DFT results

## bare W(110), Ti atom (in C6H18N3Ti; bonded to 3 N, and to 2 W of the surface) of the adsorbed product of the step Ti(NMe2)4 → Ti(NMe2)3* + NMe2*, coverage 0.88 per nm²
r2SCAN+rVV10 results
remark: the product may have lower forms
minimum Ti–N bond length: 1.92 Å
longest Ti-N bond distance: 2.13 Å
shortest Ti–W_surf bond distance: 2.55 Å
d_max(Ti–W) to the surface: 3.26 Å
height z (z = 0 at the top heavy atom of the adsorbate-free surface): 2.3 Å